Simulation summary

Nb2TaVC4 in R-3m | MACE-MPA-0 (machine-learned potential) | E_f -0.51 eV per atom
Ge3SiO8 in Cmmm | PET-OMat-S (machine-learned potential) | mean κ_lat (T = 300 K) 28.78 W m⁻¹ K⁻¹ | directionally averaged lattice thermal conductivity at room temperature without isotope scattering 29.95 W m⁻¹ K⁻¹
TiOsTe in F-43m, on the lattice of TiFeTe | DFT (PBEsol) (remark: doubtful: two programs disagree under PBEsol) | calculated minimum direct band gap 1.514 eV
ordered Hf0.25Zr0.75S0.75Se1.25 in P3m1 | HLE17 | m_e* 0.71 m₀
NiCuPb2 in P-3m1, on the lattice of NiCuSb2 | DFT (PBEsol) (remark: without LO-TO splitting) | highest optical phonon frequency at Γ 238 1/cm
Ge2PtS6 in C2/m | r2SCAN+rVV10 | m_e* 0.54 m₀
TlAsF6 in R-3, +1.5% biaxial strain in the (11-20) plane | HSE06 hybrid DFT | calculated minimum direct band gap 6.390 eV
LaRh2B2C in I4/mmm | r2SCAN-L | electronic density of states near the Fermi level (within about 0.2 eV) 0.365 states/eV per atom
Ru2PtNi in Cmmm, +2.4% biaxial strain in the (100) plane | DFT-LDA | calculated band-gap energy 0.00 eV
CdGaSbS in R3m | r2SCAN meta-GGA | average volume per atom 27.2 Å^3/atom
La2GaSn2Ge in P-6m2 | HSE06 hybrid DFT | calculated band-gap energy 0.00 eV
CrGeS2 in R-3m, on the lattice of CrSnS2 | HSE06 hybrid DFT | magnetic moment 0.74 μ_B/atom
Y2AlGaO4S2 in I4mm | HSE06 hybrid DFT | density 4.473 g cm⁻³ | mean NN distance 2.049 Å | lattice parameter along the a axis 5.206 Å | c lattice constant 11.03 Å | average distance d_avg from Al to the 4 nearest atoms 1.891 Å | average distance d_avg from Ga to the 4 nearest atoms 1.981 Å
MgHg3RhNi in C2/m, at 12 GPa | MACE-MPA-0 (machine-learned potential) (remark: without LO-TO splitting) | highest optical phonon frequency at Γ 352 1/cm
WAu3 in P4/nmm | HSE06 hybrid DFT | electronic density of states near the Fermi level (within about 0.2 eV) 0.424 states/eV per atom
Ba3Ti2O7 in I4/mmm | r2SCAN+D3(BJ)-ATM | average volume per atom 14.1 Å^3/atom
MgLaCu2 in Fm-3m, +2.4% biaxial strain in the (111) plane | optB88-vdW | average volume per atom 20.1 Å^3/atom
Ni4InGe3 in Im-3m | r2SCAN meta-GGA | density 8.868 g cm⁻³ | mean NN distance 2.584 Å | lattice parameter along the a axis 5.968 Å | mean distance between the indium site and the 8 closest atoms 2.584 Å
MgGeAsP in I2_12_12_1 | DFT (PBEsol) | longitudinal wave velocity of the polycrystalline aggregate 5.232 km s⁻¹ | v_t (polycrystal) 2.755 km s⁻¹ | Debye characteristic temperature from elastic data 321.5 K
CsNO3 in Pmmn, +2% biaxial strain in the (100) plane | r2SCAN meta-GGA (remark: without LO-TO splitting) | highest optical phonon frequency at Γ 1409 1/cm
ZnTaN2 in P4/mmm | HSE06 hybrid DFT | electronic density of states near the Fermi level (within about 0.2 eV) 0.162 states/eV per atom | average Fermi velocity 9.856 10⁵ m/s
ScInAlN3 in P3m1, +2% biaxial strain in the (0001) plane, other dimensions held | HSE06 hybrid DFT | calculated minimum direct band gap 3.415 eV | E(ε) − E(0) 14.00 meV atom⁻¹ | mean in-plane normal stress in the tension-positive convention 10.44 GPa
Zr3SiSe in Cmcm | vdW-DF3-opt1 | average volume per atom 20.4 Å^3/atom
Cu2ZnSiO4 in C2/m | r2SCAN meta-GGA (remark: without LO-TO splitting) | highest optical phonon frequency at Γ 785 1/cm
Hg3Zn3S5Se in P3m1 | PET-OMAD-S (machine-learned potential) (remark: without LO-TO splitting) | highest optical phonon frequency at Γ 325 1/cm
MgLa2Y in P4mm | r2SCAN meta-GGA | average volume per atom 32.8 Å^3/atom
B3N2P in Imm2, -1.5% biaxial strain in the (100) plane | r2SCAN meta-GGA | softest optical mode frequency at q = 0 (negative if unstable) 381.7 1/cm | mean κ_lat (T = 300 K) 187.2 W m⁻¹ K⁻¹ | directionally averaged lattice thermal conductivity at room temperature without isotope scattering 211.0 W m⁻¹ K⁻¹
Ag2Cu3Zn in P4/mmm | DFT (PBEsol) | average volume per atom 13.5 Å^3/atom
ordered GaP0.4Sb0.6 in R3m | r2SCAN meta-GGA (remark: without LO-TO splitting) | highest optical phonon frequency at Γ 352 1/cm
SrZn2Ga3 in P6/mmm | r2SCAN meta-GGA | ρ(300 K) 14.0 μΩ cm
SiBr2Cl in C2/m, at 2 GPa | MACE-MPA-0+D3(BJ) (machine-learned potential) (remark: without LO-TO splitting) | highest optical phonon frequency at Γ 613 1/cm
LuPd2Sn in Fm-3m, +1.5% shear strain between [001] and [110] | WC | electronic density of states near the Fermi level (within about 0.2 eV) 0.442 states/eV per atom | average Fermi velocity 5.725 10⁵ m/s